Simulation summary

amorphous In-Zn-O with In:Zn = 1:3, Zn atom (bonded to 4 O; 2.62 Å from the defect) at interstitial H (charge +1; as a hydroxyl; nearest metals Zn at 2.5 Å, Zn at 2.5 Å, Zn at 2.6 Å, Zn at 2.6 Å and Zn at 2.6 Å) by DFT-r2SCAN (remark: not checked against measurements; a learned potential made the glass; includes a lasting rearrangement of the glass; without the cell's charged background, about 0.2 eV higher per unit of positive charge; with the core hole its sign may differ) -> ΔE_B(Zn 1s, initial state) with respect to the pristine-film Zn average -0.26 eV, initial-state contribution to the Zn 1s binding energy shift, referenced to the same atom with no defect present 0.12 eV
asymmetric 35.4° grain boundary (1 -4 1)/(-11 -4 5) (Σ27) in fluorite AuAl2 by r2SCAN + Landauer transport (remark: this method missed its lab check on pure metals' clean boundaries; may not be converged) -> specific resistance 1.17 fΩ m², average reflection probability R for electrons incident from the (1 -4 1) grain 46.9 %, average reflection probability R for electrons incident from the (-11 -4 5) grain 46.2 %, G/A (Landauer) 0.3961 ×10¹⁵ S/m²
β-ZrF4(100) slab, ligand transfer F* + SiCl4 → Cl* + SiFCl3, which hands Cl to a top Zr atom (originally bonded to 6 F), 1.54 nm² cell by r2SCAN+rVV10 (remark: not checked against measurements; the product has a lower form) -> ΔE_r from isolated reactants to desorbed products 0.04 eV, energy change on desorption of the gaseous product 0.76 eV
β-Ga2O3, P dopant on an O site, threefold (two tetrahedral Ga neighbors) O site, charge -1, P relaxed off the site, no free-carrier scattering, 1e20 defects/cm³, axes b < c < a by r2SCAN + T-matrix and Boltzmann transport (remark: this method missed its lab check on dopants that give free carriers; the defect's scattering is probably a little low) -> lattice contribution to the thermal conductivity parallel to a at 300 K 11.4 W m⁻¹ K⁻¹, b-axis lattice thermal conductivity κ_lat at 300 K 17.0 W m⁻¹ K⁻¹, lattice thermal conductivity κ_L along c* at 300 K 14.4 W m⁻¹ K⁻¹
the gas-phase dissociative electron attachment e⁻ + Co(NH2)(chd) → Co(NH2)⁻ + chd, chd: 1,3-cyclohexadiene by PBE0-D3(BJ)//ωB97X-D3(BJ) (remark: not checked against measurements; a ground state's spin is unsure) -> thermochemical onset at 0 K 0.99 eV
reaction Ni(Me-amd)* + H* → Ni* + HMe-amd* on Ni(111), HMe-amd: N,N'-dimethylacetamidine, Me-amd: N,N'-dimethylacetamidinate by r2SCAN+rVV10//rev-vdW-DF2 (remark: this method puts whole depositions too far uphill) -> reaction energy at infinite separation of the adsorbed species 0.63 eV
gaseous B(OH), name: hydroxoboron by ωB97M-V without VV10//ωB97X-D3(BJ) (remark: not checked against measurements) -> mean static electronic polarisability 3.86 Å³
CsCl-type NiAl(110) / 4 atomic planes of bcc Mo(110) / CsCl-type NiAl(110) junction, listed from the bottom up, matched at 4:6:4 surface cells, strained by up to 2.5%, each crystal's close-packed rows turned from the last one's by 16° then 16° by r2SCAN + Landauer transport (remark: this method missed its lab check on sharp joins of pure metals; an idealized interface) -> specific resistance 1.85 fΩ m², average electron reflection coefficient 66.1 %, G/A (Landauer) 0.3573 ×10¹⁵ S/m²